We ran PBE0-1/3 on Bi substituting for Sb (next to 3 Hf and 2 Mo) in HfMoSb4 (Cm) (1 in 32) (remark: doubtful) and found that its calculated widest gap near the Fermi level is 1.104 eV and its calculated gap between filled and empty levels is 1.104 eV.

When a thin film exposing the (001) face of HfIn$_2$ (about 13 Å thick, with Ga for the outermost In) is calculated with rev-vdW-DF2, the density of states within about 0.2 eV of the Fermi level is 0.447 states/eV per atom.

When neutral V$_{O}$ in cubic Mg$_2$Sc$_6$CO (Fm$\bar{3}$m) (40-atom cell) is calculated with r²SCAN, the density of states within about 0.4 eV of the Fermi level is 0.817 states/eV per atom.

We ran r²SCAN on W$_{Pd}$ in delta-Pd$_2$Al$_3$ (P$\bar{3}$m1) (1 in 18) and found that its substitution energy is 3.71 eV.

We ran LDA on triclinic Ba$_4$RhAs (P$\bar{1}$) and found that its density of states within about 0.4 eV of the Fermi level is 0.594 states/eV per atom.

We ran GGA-PBEsol on the orthorhombic CsCuS(100) surface (Cmcm) (7.9 Å film) and found that its ionization energy is 2.68 eV.

We ran GGA-PBEsol on orthorhombic WPt$_3$ (Pmmn) and found that its volume is 15.0 Å³/atom.

When the hexagonal Mn$_4$AuC$_2$As(11$\bar{2}$0) surface (P$\bar{6}$m2) (5.9 Å film) is calculated with GGA-PBEsol, the calculated band gap is 0.00 eV.

When the orthorhombic NbSiC$_2$(100) surface (Pmn2$_1$) (4.8 Å film) is calculated with HSE (remark: doubtful: it includes the strain energy of another functional's geometry), the surface energy is 1.92 J/m2.

When the tetragonal NbPd$_8$(100) surface (I4/mmm) (12.4 Å film) is calculated with r²SCAN, the surface energy is 1.94 J/m2.

When neutral V$_{Ge}$ (5-fold site) in tetragonal La$_2$Zn$_4$SnGe$_3$ (P$\bar{4}$m2) (30-atom cell, from the pure elements) is calculated with MS0 (remark: doubtful: it includes the strain energy of another functional's geometry), the defect formation energy is 0.18 eV.

When Ti6AuAs2 (P-62m) is calculated with r²SCAN, the calculated band gap is 0.00 eV.

We ran r²SCAN on neutral V$_{Ta}$ (next to 1 Nb, 8 Ru, 4 Ta and 1 Ti) in tetragonal TiTa$_2$Nb$_3$Ru$_6$ (I4mm) (24-atom cell) (remark: doubtful: the average over energy may be far from the value at the Fermi level itself, and can even change the other way) and found that its density of states within about 0.4 eV of the Fermi level is 0.671 states/eV per atom.

When Sc6Sn2O (P-3m1) is calculated with r²SCAN, the calculated band gap is 0.00 eV.

When neutral Ta$_{Ti}$ (site 1 of 2) in monoclinic Ti$_4$TaNb$_3$C$_8$ (C2/m) (48-atom cell) is calculated with r2SCAN+SOC, the density of states within about 0.4 eV of the Fermi level is 0.301 states/eV per atom.

We ran PET-MAD-S 1.6 (machine-learned potential) on In$_{Mo}$ in trigonal ZrNbMoN$_3$ (P$\bar{3}$m1) (1 in 8) and found that its substitution energy is 1.89 eV.

We ran r²SCAN on Pb$_{Ta}$ in ferroelectric lithium metatantalate (1 in 8) and found that its net spin moment of the cell is 1 μB and its largest spin moment on one atom is 0.146 μB.

We ran GGA-PBEsol on Ru2Ni3Si5 (Cmmm) and found that its volume is 11.6 Å³/atom.

We ran SevenNet-l3i5 (machine-learned potential) on tetragonal YScSi (I4/mmm) and found that its elastic constant C44 is 27.07 GPa, its Poisson's ratio (Hill average) is 0.322, its longitudinal speed of sound in a polycrystal is 5.497 km/s, its transverse speed of sound in a polycrystal is 2.820 km/s and its elastic Debye temperature is 331.3 K.

We ran r2SCAN+D3(BJ)-ATM+SOC on cubic Mg$_6$In$_2$N (Fm$\bar{3}$m) and found that its density of states within about 0.2 eV of the Fermi level is 0.420 states/eV per atom.

We ran r²SCAN on monoclinic CsRb$_3$Li$_2$Sb$_2$ (Pm) and found that its energy of formation is -0.61 eV/atom.

We ran rVV10 on Rh$_{Ta}$ (14-fold site) in tetragonal Ta$_2$Se (P4/nmm) (1 in 16) and found that its density of states within about 0.4 eV of the Fermi level is 0.647 states/eV per atom.

When the orthorhombic Ba$_6$Au$_2$Al(100) surface (Fmmm) (11.4 Å film) is calculated with GGA-PBEsol, the calculated band gap is 0.00 eV.

We ran GGA-PBEsol on hexagonal LaCu$_2$Al$_3$ (P6/mmm) and found that its density of states within about 0.4 eV of the Fermi level is 0.327 states/eV per atom.

When Si$_{In}$ (next to 4 P) in trigonal In$_3$Ga$_3$P$_2$As$_4$ (P3m1) (1 in 9) is calculated with r²SCAN (remark: doubtful), the substitution energy is 1.16 eV.

When YIr2GaSi (P4/nmm) is calculated with r2SCAN+SOC, the density of states within about 0.2 eV of the Fermi level is 0.517 states/eV per atom.

We ran GGA-PBEsol on trigonal RaCa$_2$As$_2$ (P$\bar{3}$m1) and found that its shear modulus (Hill average) is 21.19 GPa, its Young's modulus (Hill average) is 53.58 GPa, its elastic constant C11 is 64.36 GPa, its elastic constant C12 is 29.58 GPa and its elastic constant C13 is 25.43 GPa.

When the (100) surface of LaRu2GeSi (I4mm) (4.2 Å film) is calculated with r²SCAN, the density of states within about 0.2 eV of the Fermi level is 0.779 states/eV per atom.

When Ga$_{Sn}$ (site 1 of 3) in monoclinic Sn$_3$Si$_5$Ge$_8$ (Pm) (1 in 6) is calculated with HSE, the calculated widest gap near the Fermi level is 0.260 eV and the calculated gap between filled and empty levels is 0.000 eV.

When the tetragonal U$_2$Rh$_2$In(100) surface (P4/mbm) (11.3 Å film) is calculated with BEEF-vdW, the density of states within about 0.2 eV of the Fermi level is 1.974 states/eV per atom, the spin polarisation near the Fermi level is 63.80 % and the largest spin moment on one atom is 2.519 μB.

We ran r2SCAN+rVV10 on a two-dimensional structure of orthorhombic AgCoCl$_3$ (Cmc2$_1$) (2 layers) (remark: not the ground state) and found that its largest spin moment on one atom is 2.565 μB.

When monoclinic NaLiV$_2$Se$_3$S (C2/m) is calculated with HSE, the density is 4.910 g/cm³, the mean distance to the nearest neighbour is 2.504 Å, the lattice constant a is 28.30 Å, the lattice constant b is 3.361 Å, the lattice constant c is 5.823 Å and the β of the conventional cell is 101.8 °.